First-principles data

GaLaTe₂ [Pmn2₁] by DFT (r2SCAN) -> effective mass of electrons 0.38 m_e
ordered Mg₀.₅Zn₀.₅S [P3m1], 2 + 2 superlattice by hybrid DFT (HSE06) -> effective mass of electrons 0.23 m_e